| compound | symmetry | functional | remark | energy relative to the composition-weighted average of ZnO and LaO in their F-43m forms [meV per atom] |
|---|---|---|---|---|
| ZnLa3O4 | #215 | DFT-PBEsol | doubtful: the cell and its end members may not have kept one structure | -112.8 |